{"compound": "titanium vanadium nitride TiVN2", "space_group": "C2/c, No. 15", "system": "double counting: following, kelvin: 600", "method": "PBEsol+DMFT at 600 K", "magnetic ions' share of the states at the poorer edge of the gap by DMFT, taken as 0 if there is no gap or a wide band sets it [%]": 0.00}
{"compound": "chromium germanide CrGe2", "space_group": "P4/mmm, No. 123", "method": "r²SCAN", "net magnetic moment [μB/atom]": 0.00}
{"compound": "Cr", "space_group": "Im-3m", "system": "no spin", "method": "r²SCAN", "formation energy [eV/atom]": 0.26}
{"compound": "BiCrGeO5", "space_group": "Fmm2, No. 42", "method": "r²SCAN+U+rVV10", "largest atomic moment [μB]": 2.11, "magnetisation [T]": 0.00, "lead of parallel spins over the best other order [meV per magnetic atom]": -24}
{"compound": "cobalt germanide Co8Ge", "space_group": "R-3, No. 148", "method": "r²SCAN", "formation energy [eV/atom]": 0.01}
{"compound": "calcium lutetium cobalt carbide Ca2Lu3Co5C5", "space_group": "P42, No. 77", "method": "r²SCAN", "largest atomic moment [μB]": 1.48, "magnetisation [T]": 0.00, "size of the spin polarisation at Fermi level [%]": 0.00, "lead of parallel spins over the best other order [meV per magnetic atom]": -53}
{"compound": "zirconium niobium germanide ZrNbGe", "space_group": "I4/mmm, No. 139", "method": "the RPA on formation and cohesion (on r²SCAN's orbitals)", "remark": "from hcp Zr", "formation energy by the RPA [eV per atom]": -0.77}
{"compound": "LaBiZnO4", "space_group": "P212121", "method": "r²SCAN+rVV10", "volume [Å³/atom]": 16.1}